Computed values

Formula  System  Theory  Remark  Result
bare W(110)  reaction Mo(NtBu)2(NMe2)2 → Mo(NtBu)(NMe2)2* + NtBu* (Mo(NtBu)2(NMe2)2 = bis(tert-butylimido)bis(dimethylamido)molybdenum) at a full inhibitor layer of (dimethylamino)trimethylsilane (bound by SiMe3(NMe2) → SiC5H14N* + ½ H2; 2.0 per nm²), 1.48 nm² cell  optB88-vdW//r2SCAN+rVV10  not checked against measurements; from a constrained structure, not a true saddle; its electronic state is in doubt; the inhibitors move aside, over an unknown barrier  ETS − E(separated reactants) 4.93 eV; barrier height measured from the adsorbed state 5.88 eV; shift of the transition-state energy by the inhibitor, inhibited less uninhibited surface, each at its best site 9.42 eV
a-SiO₂ (4.1 OH/nm²)  reaction [C5H9O2]* + MoO2Cl2 → Cl* + [C5H9O2]MoO2Cl at a full inhibitor layer of pivalic acid (bound by tBuCOOH + OH* → C5H9O2* + H2O; 2.8 per nm²), supercell area of 1.45 nm²  r2SCAN+rVV10  not checked against measurements; one patch of a glass that a learned potential made; the slab has a lower form  ETS − E(separated reactants) 1.08 eV; barrier height measured from the adsorbed state 1.72 eV; overall reaction energy, separated reactants to separated products 1.49 eV
bare Mo(110)  reaction GaMe3 → C3H8Ga* + H* (by C-H scission; GaMe3 = trimethylgallium), 1.12 nm² cell  r2SCAN+rVV10  this method missed its lab check on barriers  ETS − E(separated reactants) -1.50 eV
amorphous Si₂₈B₆P₄O₇₅ (BPSG, 3 B : 2 P : 14 Si)  reaction Si-O + NH3 → Si-NH2 + H-O of one molecule with one Si-O bond, typical-bond average, N = 3  PBE0-D3(BJ) on r2SCAN+rVV10 geometries  barely checked against measurements; the glass is a bond-switching model; probably about 0.2 eV too low, to judge by coupled cluster on molecules; at some sites a higher saddle may lie on the way  energy of the activated complex relative to the free gas and the bare glass 1.76 eV